DFT results

* Sn2OF5 (C2/m): RS-DDH calculated largest gap near E_F 4.750 eV, calculated gap between the highest occupied and lowest unoccupied levels 4.750 eV
* intermetallic Zr3NbTa2Au4 (Amm2): HSE12 calculated band gap 0.00 eV
* intermetallic Ta2CoAl3(10-10) surface (P63/mmc), 4.4 Å thick film: DFT-r2SCAN (remark: doubtful) WF 4.24 eV
* rock-salt CdS (Fm-3m), Sb substituting for Cd, 25% Sb: rSCAN (remark: doubtful) net μ_spin per cell 0.294 μB, largest atomic spin magnetic moment 0.092 μB
* CoFe (P-3m1): DFT-PBEsol near-Fermi-level density of states (DOS, window half-width ≈ 0.4 eV) 0.815 states/eV per atom, electron spin polarization in an energy window around E_F -50.83 %, largest atomic spin magnetic moment 2.722 μB [measured: Fe0.5Co0.5 (alloy): ordered moment 2.9 μB (for Fe, neutron diffraction)]
* intermetallic TaWMo3 (I4mm): SevenNet-0 (machine-learned potential) Voigt–Reuss–Hill shear modulus 23.77 GPa, modulus of elasticity (Hill average) 69.00 GPa, stiffness matrix element C11 298.0 GPa, stiffness matrix element C12 221.9 GPa, stiffness matrix element C13 207.6 GPa, stiffness matrix element C33 264.6 GPa
* YBiO2Se (Cmcm): r2SCAN+rVV10 orientationally averaged effective hole mass (harmonic average) 0.628 m₀, mixing enthalpy with respect to I4/mmm Bi2O2Se and I4/mmm Y2O2Se 8.756 meV atom⁻¹
* ZnCu2GeS2Te2 (Fmm2), In atom occupying a Ge lattice site, substitution level 1/4: SG4 near-Fermi-level density of states (DOS, window half-width ≈ 0.4 eV) 0.195 states/eV per atom
* ordered Hg0.5Zn0.5Se0.5Te0.5 (Pm), neutral Te vacancy (next to 3 Hg and 1 Zn), supercell size: 24 atoms: DFT-r2SCAN mean outward NN displacement Δr around the defect -0.150 Å, maximum host-atom displacement 0.840 Å
* MgScIrPt (P4mm): DFT-r2SCAN near-Fermi-level density of states (DOS, window half-width ≈ 0.4 eV) 0.237 states/eV per atom
* intermetallic Ti3Sn (Pm-3m), Mo atom occupying a Sn lattice site, substitution level 1/8: DFT-r2SCAN substitution energy 1.20 eV
* intermetallic AuAl (P-6m2), Sn atom occupying an Al lattice site, substitution level 1/12: PET-OMat-S (machine-learned potential) substitution energy 0.73 eV